{"formula": "ZnAl2Se4", "sg": "I-42m", "xc": "DFT (LDA)", "energy difference ΔE with respect to the P-42m phase [meV atom⁻¹]": -0.37}